formula  symmetry  theory  remark  result
Hf2ZrSnN  Cmcm, orthorhombic  r2SCAN  metallic, and in good metals electrons carry most of the heat  B/G 2.44; longitudinal sound velocity 4.69 km/s; sound velocity vT (shear mode) 2.41 km/s; Debye-averaged speed of sound 2.70 km/s; Debye temperature (ΘD) 308 K; minimum lattice thermal conductivity 0.78 W/(m K)
Ti3MoZn2  Cmmm, orthorhombic  r2SCAN  -  mean Bader charge on titanium atoms 1.15 e; mean Bader charge on molybdenum atoms -1.38 e; mean Bader charge on zinc atoms -1.03 e
CsMgInAs2  C2/m, monoclinic  r2SCAN+rVV10  elastically unstable  elastic constant C46 -0.2 GPa
Hg2AlSbCl4  Pbcn  r2SCAN+rVV10  -  5d orbital population per Hg atom (occupied states) 9.9; occupied Hg 5d band center relative to the valence band maximum -5.75 eV; 3p orbital population per Al atom (occupied states) 1.5; 5s orbital population per Sb atom (occupied states) 1.8; occupied Sb 5s band center relative to the valence band maximum -8.45 eV; 5p orbital population per Sb atom (occupied states) 3.8